First-principles data

1. adsorbed Au monomer on compressively strained Mo(110) (1.5%, biaxial): PBEsol (remark: not checked against measurements) ΔE_hop, easy direction 0.235 eV
2. Ta adatom on Rh(100): PBEsol (remark: the same calculation in r2SCAN+rVV10 missed its lab check on barriers; the adatom is metastable, as it's lower once it enters or rearranges the surface) ΔE_hop, easy direction 1.360 eV, Ea for exchange with a surface atom 1.259 eV
3. single fluorine adatom on a bare InAs(110) surface: rev-vdW-DF2 (remark: the same calculation in r2SCAN+rVV10 missed its lab check on barriers) ΔE_hop, easy direction 0.217 eV
4. a single Co adatom on Pt(111) with a quarter monolayer of C: r2SCAN+rVV10 (remark: not checked against measurements; the added element's arrangement is assumed) ΔE_hop, easy direction 0.560 eV
5. Ge/Cl/Si(100)-(2×1) (single Ge adatom, one Cl per dimer atom): HSE06//r2SCAN+rVV10 (remark: the same calculation in r2SCAN+rVV10 missed its lab check on barriers; the adatom is metastable, as it's lower once it enters or rearranges the surface; it may sink or react before it hops; may depend on the cell and k-mesh) ΔE_hop, easy direction 1.021 eV
6. a single Pt adatom on Zr(0001): r2SCAN+rVV10 (remark: this method missed its lab check on barriers; the slab's magnetism may be an artefact) ΔE_hop, easy direction 0.340 eV
7. single Sb adatom on a WS₂ monolayer: PBEsol (remark: the same calculation in r2SCAN+rVV10 missed its lab check on barriers; a closer site of lower spin may have been missed) ΔE_hop, easy direction 0.032 eV
8. a single Hf adatom on W(110): RPBE (remark: the same calculation in r2SCAN+rVV10 missed its lab check on barriers) ΔE_hop, easy direction 0.494 eV
9. individual Pd adatom on the TiN(111) slab whose next-layer N sites are saturated with adsorbed NH: r2SCAN+rVV10 (remark: this method missed its lab check on barriers; an idealized termination) ΔE_hop, easy direction 0.084 eV
10. a single Al adatom on Al(111) with Ag in a quarter of its top layer: RPBE (remark: not checked against measurements; the added element's arrangement is assumed) ΔE_hop, easy direction 0.254 eV, Ea for exchange with a surface atom 0.314 eV
11. a single Ag adatom on Os(0001): PBEsol (remark: the same calculation in r2SCAN+rVV10 missed its lab check on barriers) ΔE_hop, easy direction 0.093 eV
12. adsorbed Ti monomer on compressively strained Ir(111) (3%, biaxial): RPBE (remark: not checked against measurements) ΔE_hop, easy direction 0.326 eV
13. a single Si adatom on Ta(100): r2SCAN+rVV10 (remark: this method missed its lab check on barriers) ΔE_hop, easy direction 2.459 eV, Ea for exchange with a surface atom 2.583 eV
14. Pt/Ni(111) (single adatom, 1.5% biaxial tensile strain): r2SCAN+rVV10 (remark: not checked against measurements; the adatom is metastable, as it's lower once it enters or rearranges the surface) ΔE_hop, easy direction 0.121 eV
15. isolated W_ad on Cu(100) with a 1/4 ML O adlayer: RPBE (remark: not checked against measurements; the adatom is metastable, as it's lower once it enters or rearranges the surface; it may sink or react before it hops; the added element's arrangement is assumed) ΔE_hop, easy direction 0.424 eV
16. a single O adatom on Au(111): PBEsol (remark: the same calculation in r2SCAN+rVV10 missed its lab check on barriers) ΔE_hop, easy direction 0.503 eV
17. Mo/Ti(0001) (single adatom, 3% biaxial tensile strain): RPBE (remark: not checked against measurements; functionals disagree on its spin) ΔE_hop, easy direction 0.146 eV, Ea for exchange with a surface atom 0.486 eV
18. single zinc adatom on a bare InP(110) surface: rev-vdW-DF2 (remark: the same calculation in r2SCAN+rVV10 missed its lab check on barriers; the adatom is metastable, as it's lower once it enters or rearranges the surface) ΔE_hop, easy direction 0.409 eV, Ed (hopping, second easiest direction) 0.618 eV
19. single C adatom on a MoTe₂ monolayer: r2SCAN+rVV10 (remark: this method missed its lab check on barriers; the adatom is metastable, as it's lower once it enters or rearranges the surface; it may sink or react before it hops; assumes that the spin changes freely along the path) ΔE_hop, easy direction 1.719 eV
20. Sn adatom on Ru(0001): PBEsol (remark: the same calculation in r2SCAN+rVV10 missed its lab check on barriers) ΔE_hop, easy direction 0.100 eV
21. Hf adatom on Zn(0001): r2SCAN+rVV10 (remark: this method missed its lab check on barriers) ΔE_hop, easy direction 0.846 eV
22. a single Mg adatom on monolayer 1T-SnS2: rev-vdW-DF2 (remark: the same calculation in r2SCAN+rVV10 missed its lab check on barriers) ΔE_hop, easy direction 0.720 eV
23. Pt adatom on Nb(100): PBEsol (remark: the same calculation in r2SCAN+rVV10 missed its lab check on barriers) ΔE_hop, easy direction 1.355 eV, Ea for exchange with a surface atom 1.221 eV
24. adsorbed Cu monomer on compressively strained Ag(111) (1.5%, biaxial): RPBE (remark: not checked against measurements) ΔE_hop, easy direction 0.068 eV